Relaxed structures from a DFT study of OC(O)CC(O)O adsorbed on Pt(111)

They can include metastable forms and reference structures, such as a clean host or a free molecule. Learned potentials proposed many of the starting structures, and made any amorphous part.

A slab (C3O4Pt76), relaxed in rev-vdW-DF2 with the first 38 atoms held:
83
Lattice="12.1874 0 0 -6.0937 10.5546 0 0 0 22.5" pbc="T T F"
Pt 0 0 6
Pt 4.811 0.555 6
Pt 9.622 1.111 6
Pt 2.245 1.667 6
Pt 7.056 2.222 6
Pt -0.321 2.777 6
Pt 4.49 3.333 6
Pt 9.301 3.889 6
Pt 1.924 4.444 6
Pt 6.735 5 6
Pt -0.641 5.555 6
Pt 4.169 6.111 6
Pt -3.207 6.666 6
Pt 1.604 7.222 6
Pt 6.414 7.777 6
Pt -0.962 8.333 6
Pt 3.849 8.888 6
Pt -3.528 9.444 6
Pt 1.283 9.999 6
Pt 3.207 0.37 8.283
Pt 8.018 0.926 8.283
Pt 0.641 1.481 8.283
Pt 5.452 2.037 8.283
Pt 10.263 2.592 8.283
Pt 2.886 3.148 8.283
Pt 7.697 3.703 8.283
Pt 0.321 4.259 8.283
Pt 5.132 4.814 8.283
Pt -2.245 5.37 8.283
Pt 2.566 5.925 8.283
Pt 7.377 6.481 8.283
Pt 0 7.036 8.283
Pt 4.811 7.592 8.283
Pt -2.566 8.147 8.283
Pt 2.245 8.703 8.283
Pt -5.132 9.258 8.283
Pt -0.321 9.814 8.283
Pt 4.49 10.369 8.283
Pt 1.607 0.169 10.531
Pt 11.211 1.28 10.537
Pt 8.668 2.408 10.536
Pt 1.281 2.949 10.517
Pt 6.107 3.518 10.533
Pt -1.274 4.077 10.527
Pt 3.531 4.622 10.525
Pt 8.364 5.196 10.541
Pt 5.788 6.294 10.526
Pt -4.154 7.956 10.532
Pt 5.447 9.066 10.527
Pt 6.422 0.736 10.576
Pt 3.867 1.827 10.551
Pt 0.97 5.749 10.556
Pt -1.574 6.886 10.587
Pt 3.199 7.404 10.552
Pt 0.646 8.527 10.582
Pt -1.901 9.617 10.585
Pt 2.847 10.18 10.586
Pt 9.615 1.098 12.846
Pt 2.219 1.662 12.807
Pt 7.09 2.262 12.826
Pt -0.322 2.759 12.822
Pt 4.507 3.378 12.813
Pt 9.315 3.887 12.831
Pt 1.935 4.389 12.81
Pt 6.769 5.015 12.828
Pt -0.649 5.504 12.83
Pt 4.229 6.105 12.805
Pt -3.171 6.681 12.846
Pt 1.659 7.13 12.848
Pt 6.444 7.779 12.826
Pt 3.884 8.895 12.815
Pt -3.528 9.433 12.816
Pt 6.093 10.553 12.828
Pt 4.788 0.641 12.85
Pt -0.895 8.286 13.008
Pt 1.268 10.01 13.001
C 0.18 9.162 14.557
O 4.783 0.527 14.864
O 1.694 7.253 14.86
C 1.165 8.348 15.392
C -0.8 9.977 15.393
O 1.493 8.714 16.503
O -1.138 9.607 16.5

A slab (C3O4Pt76), relaxed in rev-vdW-DF2 with the first 38 atoms held:
83
Lattice="12.1874 0 0 -6.0937 10.5546 0 0 0 22.5" pbc="T T F"
Pt 0 0 6
Pt 4.811 0.555 6
Pt 9.622 1.111 6
Pt 2.245 1.667 6
Pt 7.056 2.222 6
Pt -0.321 2.777 6
Pt 4.49 3.333 6
Pt 9.301 3.889 6
Pt 1.924 4.444 6
Pt 6.735 5 6
Pt -0.641 5.555 6
Pt 4.169 6.111 6
Pt -3.207 6.666 6
Pt 1.604 7.222 6
Pt 6.414 7.777 6
Pt -0.962 8.333 6
Pt 3.849 8.888 6
Pt -3.528 9.444 6
Pt 1.283 9.999 6
Pt 3.207 0.37 8.283
Pt 8.018 0.926 8.283
Pt 0.641 1.481 8.283
Pt 5.452 2.037 8.283
Pt 10.263 2.592 8.283
Pt 2.886 3.148 8.283
Pt 7.697 3.703 8.283
Pt 0.321 4.259 8.283
Pt 5.132 4.814 8.283
Pt -2.245 5.37 8.283
Pt 2.566 5.925 8.283
Pt 7.377 6.481 8.283
Pt 0 7.036 8.283
Pt 4.811 7.592 8.283
Pt -2.566 8.147 8.283
Pt 2.245 8.703 8.283
Pt -5.132 9.258 8.283
Pt -0.321 9.814 8.283
Pt 4.49 10.369 8.283
Pt 6.411 0.735 10.525
Pt 8.686 2.392 10.537
Pt 6.109 3.511 10.517
Pt -1.269 4.061 10.53
Pt 3.535 4.632 10.525
Pt 8.357 5.177 10.533
Pt 0.959 5.75 10.524
Pt 5.792 6.313 10.55
Pt -1.602 6.854 10.534
Pt 3.21 7.417 10.533
Pt 0.623 8.527 10.539
Pt 2.889 10.186 10.534
Pt 1.607 0.174 10.581
Pt 11.256 1.261 10.586
Pt 3.841 1.846 10.554
Pt 1.293 2.952 10.555
Pt -4.163 7.966 10.575
Pt 5.471 9.082 10.584
Pt -1.964 9.622 10.588
Pt 4.855 0.552 12.818
Pt 9.658 1.111 12.848
Pt 2.282 1.769 12.845
Pt 7.084 2.214 12.821
Pt -0.332 2.825 12.833
Pt 4.538 3.362 12.802
Pt 9.32 3.882 12.835
Pt 1.919 4.512 12.809
Pt 6.771 4.954 12.809
Pt -0.634 5.577 12.831
Pt 4.157 6.109 12.807
Pt -3.17 6.643 12.827
Pt 1.603 7.248 12.824
Pt 6.416 7.694 12.849
Pt -0.971 8.347 12.847
Pt 3.84 8.91 12.814
Pt 1.298 10.01 12.831
Pt 0.052 0.061 13.005
Pt -3.54 9.441 13.004
C -4.796 10.016 14.559
O 2.333 1.668 14.857
O 6.38 7.804 14.861
C 2.062 0.484 15.396
C 6.625 8.995 15.393
O 2.456 0.212 16.511
O 6.212 9.274 16.5

A slab (C3O4Pt76), relaxed in rev-vdW-DF2 with the first 38 atoms held:
83
Lattice="12.1874 0 0 -6.0937 10.5546 0 0 0 22.5" pbc="T T F"
Pt 0 0 6
Pt 4.811 0.555 6
Pt 9.622 1.111 6
Pt 2.245 1.667 6
Pt 7.056 2.222 6
Pt -0.321 2.777 6
Pt 4.49 3.333 6
Pt 9.301 3.889 6
Pt 1.924 4.444 6
Pt 6.735 5 6
Pt -0.641 5.555 6
Pt 4.169 6.111 6
Pt -3.207 6.666 6
Pt 1.604 7.222 6
Pt 6.414 7.777 6
Pt -0.962 8.333 6
Pt 3.849 8.888 6
Pt -3.528 9.444 6
Pt 1.283 9.999 6
Pt 3.207 0.37 8.283
Pt 8.018 0.926 8.283
Pt 0.641 1.481 8.283
Pt 5.452 2.037 8.283
Pt 10.263 2.592 8.283
Pt 2.886 3.148 8.283
Pt 7.697 3.703 8.283
Pt 0.321 4.259 8.283
Pt 5.132 4.814 8.283
Pt -2.245 5.37 8.283
Pt 2.566 5.925 8.283
Pt 7.377 6.481 8.283
Pt 0 7.036 8.283
Pt 4.811 7.592 8.283
Pt -2.566 8.147 8.283
Pt 2.245 8.703 8.283
Pt -5.132 9.258 8.283
Pt -0.321 9.814 8.283
Pt 4.49 10.369 8.283
Pt 6.411 0.742 10.535
Pt 3.842 1.85 10.526
Pt 6.117 3.505 10.537
Pt 3.542 4.626 10.517
Pt 8.348 5.174 10.528
Pt 0.966 5.743 10.526
Pt 5.787 6.295 10.531
Pt -1.612 6.861 10.524
Pt 3.221 7.427 10.55
Pt -4.173 7.97 10.533
Pt 0.636 8.526 10.535
Pt -1.948 9.64 10.539
Pt 1.563 0.185 10.586
Pt 11.22 1.289 10.581
Pt 8.685 2.368 10.587
Pt 1.274 2.959 10.556
Pt -1.275 4.062 10.553
Pt 5.453 9.091 10.585
Pt 2.891 10.188 10.574
Pt 4.818 0.57 12.833
Pt 2.304 1.678 12.83
Pt 7.083 2.222 12.85
Pt -0.266 2.871 12.845
Pt 4.518 3.337 12.823
Pt 9.286 3.917 12.819
Pt 1.973 4.48 12.808
Pt 6.749 5 12.831
Pt -0.658 5.616 12.804
Pt 4.197 6.084 12.804
Pt -3.21 6.687 12.828
Pt 1.571 7.216 12.813
Pt 6.435 7.776 12.814
Pt -0.98 8.358 12.825
Pt 3.797 8.829 12.849
Pt -3.547 9.465 12.846
Pt 1.245 10.017 12.826
Pt 0.017 0.076 13.004
Pt 9.636 1.096 13.007
C 10.918 0.572 14.56
O -0.365 2.835 14.858
O 3.906 8.874 14.861
C -1.044 1.829 15.397
C 4.604 9.87 15.395
O 10.678 1.931 16.513
O 5.087 9.76 16.503

A slab (C3O4Pt76), relaxed in rev-vdW-DF2 with the first 38 atoms held:
83
Lattice="12.1874 0 0 -6.0937 10.5546 0 0 0 22.5" pbc="T T F"
Pt 0 0 6
Pt 4.811 0.555 6
Pt 9.622 1.111 6
Pt 2.245 1.667 6
Pt 7.056 2.222 6
Pt -0.321 2.777 6
Pt 4.49 3.333 6
Pt 9.301 3.889 6
Pt 1.924 4.444 6
Pt 6.735 5 6
Pt -0.641 5.555 6
Pt 4.169 6.111 6
Pt -3.207 6.666 6
Pt 1.604 7.222 6
Pt 6.414 7.777 6
Pt -0.962 8.333 6
Pt 3.849 8.888 6
Pt -3.528 9.444 6
Pt 1.283 9.999 6
Pt 3.207 0.37 8.283
Pt 8.018 0.926 8.283
Pt 0.641 1.481 8.283
Pt 5.452 2.037 8.283
Pt 10.263 2.592 8.283
Pt 2.886 3.148 8.283
Pt 7.697 3.703 8.283
Pt 0.321 4.259 8.283
Pt 5.132 4.814 8.283
Pt -2.245 5.37 8.283
Pt 2.566 5.925 8.283
Pt 7.377 6.481 8.283
Pt 0 7.036 8.283
Pt 4.811 7.592 8.283
Pt -2.566 8.147 8.283
Pt 2.245 8.703 8.283
Pt -5.132 9.258 8.283
Pt -0.321 9.814 8.283
Pt 4.49 10.369 8.283
Pt 1.626 0.193 10.542
Pt 11.238 1.289 10.526
Pt 1.292 2.955 10.534
Pt -1.292 4.063 10.528
Pt 0.958 5.724 10.533
Pt -1.621 6.833 10.538
Pt -4.164 7.957 10.534
Pt 0.636 8.504 10.517
Pt 5.462 9.064 10.531
Pt -1.919 9.632 10.525
Pt 2.889 10.173 10.524
Pt 6.422 0.749 10.554
Pt 3.874 1.888 10.588
Pt 8.652 2.401 10.554
Pt 6.091 3.521 10.582
Pt 3.537 4.619 10.575
Pt 8.301 5.174 10.585
Pt 5.779 6.276 10.585
Pt 3.22 7.378 10.55
Pt 4.798 0.522 12.817
Pt 9.682 1.089 12.811
Pt 2.271 1.675 12.845
Pt 7.126 2.141 12.848
Pt -0.299 2.768 12.829
Pt 9.352 3.881 12.829
Pt 1.897 4.429 12.829
Pt -0.649 5.548 12.832
Pt 4.103 6.158 12.85
Pt -3.218 6.643 12.845
Pt 1.557 7.218 12.814
Pt 6.439 7.786 12.813
Pt -0.972 8.317 12.821
Pt 3.859 8.91 12.808
Pt -3.519 9.434 12.829
Pt 1.29 9.946 12.805
Pt -6.067 10.552 12.825
Pt 4.5 3.352 13.01
Pt 6.768 4.934 13.002
C 5.629 4.159 14.559
O 7.028 2.163 14.861
O 4.226 6.145 14.863
C 6.131 2.984 15.395
C 5.13 5.333 15.395
O 5.693 2.777 16.508
O 5.578 5.547 16.503

A slab (C3O4Pt76), relaxed in rev-vdW-DF2 with the first 38 atoms held:
83
Lattice="12.1874 0 0 -6.0937 10.5546 0 0 0 22.5" pbc="T T F"
Pt 0 0 6
Pt 4.811 0.555 6
Pt 9.622 1.111 6
Pt 2.245 1.667 6
Pt 7.056 2.222 6
Pt -0.321 2.777 6
Pt 4.49 3.333 6
Pt 9.301 3.889 6
Pt 1.924 4.444 6
Pt 6.735 5 6
Pt -0.641 5.555 6
Pt 4.169 6.111 6
Pt -3.207 6.666 6
Pt 1.604 7.222 6
Pt 6.414 7.777 6
Pt -0.962 8.333 6
Pt 3.849 8.888 6
Pt -3.528 9.444 6
Pt 1.283 9.999 6
Pt 3.207 0.37 8.283
Pt 8.018 0.926 8.283
Pt 0.641 1.481 8.283
Pt 5.452 2.037 8.283
Pt 10.263 2.592 8.283
Pt 2.886 3.148 8.283
Pt 7.697 3.703 8.283
Pt 0.321 4.259 8.283
Pt 5.132 4.814 8.283
Pt -2.245 5.37 8.283
Pt 2.566 5.925 8.283
Pt 7.377 6.481 8.283
Pt 0 7.036 8.283
Pt 4.811 7.592 8.283
Pt -2.566 8.147 8.283
Pt 2.245 8.703 8.283
Pt -5.132 9.258 8.283
Pt -0.321 9.814 8.283
Pt 4.49 10.369 8.283
Pt 6.427 0.728 10.525
Pt 3.855 1.838 10.526
Pt 8.681 2.391 10.533
Pt 1.28 2.957 10.527
Pt 6.105 3.508 10.528
Pt -1.277 4.053 10.535
Pt 3.536 4.615 10.526
Pt 8.35 5.175 10.535
Pt 0.964 5.732 10.534
Pt -1.604 6.84 10.533
Pt 3.218 7.397 10.526
Pt 0.647 8.51 10.53
Pt -1.938 9.614 10.55
Pt 2.897 10.18 10.529
Pt 1.6 0.171 10.588
Pt 11.256 1.255 10.597
Pt 5.796 6.304 10.55
Pt -4.173 7.972 10.65
Pt 5.472 9.074 10.586
Pt 4.86 0.559 12.801
Pt 9.607 1.114 12.844
Pt 2.281 1.714 12.786
Pt 7.075 2.206 12.827
Pt -0.309 2.803 12.841
Pt 4.52 3.325 12.826
Pt 9.322 3.86 12.839
Pt 1.936 4.444 12.829
Pt 6.761 4.943 12.824
Pt -0.617 5.54 12.835
Pt 4.16 6.077 12.801
Pt -3.151 6.592 12.842
Pt 1.612 7.203 12.827
Pt -0.911 8.3 12.821
Pt 3.81 8.871 12.79
Pt 1.294 9.99 12.833
Pt 6.44 7.684 12.919
Pt -3.445 9.398 12.919
Pt -0.031 0.052 13.006
C -5.631 9.949 14.733
O 5.965 7.666 14.939
O -3.273 9.871 14.932
C 5.791 8.871 15.444
C -4.379 10.377 15.441
O 1.649 0.521 16.432
O 5.14 9.133 16.436
